Simulation summary

crystal, case, method, result
otherwise bare AlAs(110), "reaction C2H5* + H* → C2H6(g) (recombinative desorption) at two top atoms that face each other across a trough (Al-C2H5 and As-H), surface supercell of 1.36 nm²", r2SCAN+rVV10, C-H distance at the transition state (a bond that the reaction forms) 1.53 Å; Al-C distance at the transition state (a bond that the reaction breaks) 2.11 Å; As-H distance at the transition state (a bond that the reaction breaks) 1.81 Å; lower bound on the transition state's imaginary frequency 1154 cm-1
unpassivated Al(111) surface, "reaction Me* → CH2* + H* (ligand's decomposition on a metal; following CH4 → Me* + H), surface supercell of 1.10 nm²", r2SCAN+rVV10, C-H distance at the transition state (a bond that the reaction breaks) 1.69 Å; lower bound on the transition state's imaginary frequency 1297 cm-1